First-principles data

Q: What does M06-2X give for yttrium pentaphosphide (YP5) (space group P21/m, No. 11) (+3% uniaxial strain along [100])?
A: The computed energy band gap is 2.72 eV.

Q: What does HSE06 give for Ca2GaTe4 (space group P21/m, No. 11) (on the lattice of Ba2GaTe4)?
A: The computed energy band gap is 0.00 eV.

Task: estimate the HSE06 result for In2PAs (space group P4/mmm, No. 123).
Answer: computed energy band gap 0.00 eV

Task: estimate the HSE06 result for Rb3AgH4 (space group Imm2, No. 44).
Answer: computed energy band gap 3.07 eV